Simulation summary

DFT-LDA predicts that rock-salt CaO with 2 Zn for Ca in 16 formula units (one quasi-random cell, stress-free, space group Fmmm, pseudocubic axes a ≤ b ≤ c) (remark: not checked against measurements) has a lattice parameter along the a axis of 4.648 angstrom, a length of lattice vector b of 4.648 angstrom, a lattice parameter c of 4.649 angstrom, a cell volume per formula unit of 25.10 Å^3 and a maximum deviation from 90° of the angles between lattice vectors of 0.1 deg.